{"compound": "amorphous In-Ga-Zn oxide (In:Ga:Zn = 2:3:1)", "system": "In atom (with a share of the trapped electrons; neighbours O at 2.13, 2.21, 2.22 and 2.42 Å; nearest metal Ga at 2.69 Å; 2.03 Å from the defect) at an O vacancy (charge 0; the missing O was bonded to 1 In, 1 Ga and 1 Zn; nearest metals Ga at 1.4 Å, Zn at 2.0 Å, In at 2.0 Å, In at 3.3 Å and Zn at 3.4 Å)", "method": "r²SCAN", "remark": "a learned potential made the glass", "increase in s-electron count within the atomic sphere relative to the same atom without the defect": 0.14}
{"compound": "amorphous In-Ga-Zn oxide (In:Ga:Zn = 2:1:2)", "system": "Zn atom (with a share of the trapped electrons; neighbours O at 2.01, 2.14 and 2.16 Å; nearest metal In at 2.66 Å; 2.72 Å from the defect) at interstitial H (charge -1; as a hydroxyl; nearest metals Zn at 2.5 Å, In at 2.6 Å, Ga at 2.6 Å, Zn at 2.6 Å and Zn at 2.7 Å)", "method": "r²SCAN", "remark": "a learned potential made the glass; it may ionize in a larger cell; metals trap two of the electrons, and in HSE06 such forms are almost never as stable as charge +1", "increase in s-electron count within the atomic sphere relative to the same atom without the defect": 0.09}
{"compound": "a-InGaZnO4 at a low density of 5.24 g/cm³", "system": "Zn atom (with a share of the trapped electrons; neighbours O at 1.94 and 1.99 Å; nearest metal Ga at 2.46 Å; 3.83 Å from the defect) at interstitial H (charge -1; as a hydroxyl; nearest metals Zn at 2.7 Å, In at 2.7 Å, Ga at 3.0 Å, Ga at 3.1 Å and In at 3.2 Å)", "method": "r²SCAN", "remark": "a learned potential made the glass; metals trap two of the electrons, and in HSE06 such forms are almost never as stable as charge +1; includes a lasting rearrangement of the glass", "increase in s-electron count within the atomic sphere relative to the same atom without the defect": 0.06}
{"compound": "amorphous indium gallium zinc oxide with an atomic ratio of In:Ga:Zn = 5:1:6", "system": "In atom (with a share of the trapped electrons; neighbours O at 2.03, 2.04, 2.21 and 2.26 Å; nearest metal Zn at 3.10 Å; 2.18 Å from the defect) at an O vacancy (charge 0; the missing O was bonded to 4 In; nearest metals In at 1.5 Å, In at 2.1 Å, In at 2.2 Å, In at 2.6 Å and Zn at 3.7 Å)", "method": "r²SCAN", "remark": "a learned potential made the glass", "increase in s-electron count within the atomic sphere relative to the same atom without the defect": 0.05}
{"compound": "amorphous oxide of In and Zn in the atomic ratio 1:1", "system": "In atom (with a share of the trapped electrons; neighbours O at 2.22, 2.33 and 2.38 Å; nearest metal Zn at 3.20 Å; 1.74 Å from the defect) at an O vacancy (charge 0; the missing O was bonded to 2 In and 1 Zn; nearest metals In at 1.7 Å, Zn at 2.0 Å, In at 2.2 Å, In at 3.1 Å and Zn at 3.8 Å)", "method": "r²SCAN", "remark": "a learned potential made the glass", "increase in s-electron count within the atomic sphere relative to the same atom without the defect": 0.26}
{"compound": "amorphous oxide of Ga and Zn in the atomic ratio 2:1", "system": "Ga atom (with a share of the trapped electrons; neighbours O at 1.86, 1.86 and 2.10 Å; nearest metal Ga at 2.38 Å; 2.36 Å from the defect) at interstitial H (charge -1; as a hydroxyl; nearest metals Ga at 2.4 Å, Ga at 2.4 Å, Ga at 2.5 Å, Ga at 2.5 Å and Ga at 2.6 Å)", "method": "r²SCAN", "remark": "a learned potential made the glass; metals trap two of the electrons, and in HSE06 such forms are almost never as stable as charge +1", "increase in s-electron count within the atomic sphere relative to the same atom without the defect": 0.11}
{"compound": "amorphous In2O3", "system": "In atom (with a share of the trapped electrons; neighbours O at 2.08, 2.12, 2.31 and 2.39 Å; nearest metal In at 2.80 Å; 1.97 Å from the defect) at an O vacancy (charge 0; the missing O was bonded to 4 In; nearest metals In at 1.8 Å, In at 2.0 Å, In at 2.6 Å, In at 3.0 Å and In at 3.7 Å)", "method": "r²SCAN", "remark": "a learned potential made the glass; it may ionize in a larger cell", "increase in s-electron count within the atomic sphere relative to the same atom without the defect": 0.14}
{"compound": "amorphous oxide of Ga and Zn in the atomic ratio 1:1", "system": "Ga atom (with a share of the trapped electrons; neighbours O at 1.88, 1.90 and 1.98 Å; nearest metal Zn at 2.33 Å; 4.4 Å from the defect) at interstitial H (charge -1; as a hydroxyl; nearest metals Zn at 2.3 Å, Ga at 2.3 Å, Ga at 2.5 Å, Ga at 3.2 Å and Zn at 3.3 Å)", "method": "r²SCAN", "remark": "a learned potential made the glass; it may ionize in a larger cell; metals trap two of the electrons, and in HSE06 such forms are almost never as stable as charge +1; includes a lasting rearrangement of the glass", "increase in s-electron count within the atomic sphere relative to the same atom without the defect": 0.15}
{"compound": "amorphous indium gallium zinc oxide with an atomic ratio of In:Ga:Zn = 3:1:2", "system": "Ga atom (with a share of the trapped electrons; neighbours O at 1.82, 1.94 and 1.96 Å; nearest metal Zn at 2.42 Å; 1.76 Å from the defect) at an O vacancy (charge 0; the missing O was bonded to 1 In, 1 Ga and 2 Zn; nearest metals Ga at 1.8 Å, Zn at 1.9 Å, Zn at 2.4 Å, In at 2.5 Å and In at 3.4 Å)", "method": "r²SCAN", "remark": "a learned potential made the glass", "increase in s-electron count within the atomic sphere relative to the same atom without the defect": 0.10}
{"compound": "amorphous indium gallium zinc oxide with an atomic ratio of In:Ga:Zn = 2:1:1", "system": "Ga atom (with a share of the trapped electrons; neighbours O at 2.01, 2.04, 2.05 and 2.13 Å; nearest metal Zn at 2.69 Å; 1.56 Å from the defect) at an O vacancy (charge 0; the missing O was bonded to 2 Ga and 1 Zn; nearest metals Zn at 1.5 Å, Ga at 1.6 Å, Ga at 2.3 Å, Ga at 2.5 Å and Ga at 3.4 Å)", "method": "r²SCAN", "remark": "a learned potential made the glass", "increase in s-electron count within the atomic sphere relative to the same atom without the defect": 0.12}
{"compound": "amorphous indium gallium zinc oxide with an atomic ratio of In:Ga:Zn = 3:1:1", "system": "In atom (with a share of the trapped electrons; neighbours O at 2.16, 2.19, 2.29 and 2.33 Å; nearest metal In at 2.81 Å; 3.61 Å from the defect) at interstitial H (charge -1; as a hydroxyl; nearest metals In at 2.5 Å, Zn at 2.7 Å, In at 2.7 Å, In at 2.8 Å and In at 3.1 Å)", "method": "r²SCAN", "remark": "a learned potential made the glass; it may ionize in a larger cell; metals trap two of the electrons, and in HSE06 such forms are almost never as stable as charge +1; includes a lasting rearrangement of the glass", "increase in s-electron count within the atomic sphere relative to the same atom without the defect": 0.14}
{"compound": "amorphous indium gallium zinc oxide with an atomic ratio of In:Ga:Zn = 4:2:3", "system": "In atom (with a share of the trapped electrons; neighbours O at 2.09, 2.11, 2.16 and 2.30 Å; nearest metal In at 2.80 Å; 2.07 Å from the defect) at an O vacancy holding one H (charge -1; as H on metal; the missing O was bonded to 2 In and 1 Zn; nearest metals In at 1.7 Å, In at 2.1 Å, Zn at 2.1 Å, In at 3.4 Å and In at 3.5 Å)", "method": "r²SCAN", "remark": "a learned potential made the glass; metals trap two of the electrons, and in HSE06 such forms are almost never as stable as charge +1", "increase in s-electron count within the atomic sphere relative to the same atom without the defect": 0.07}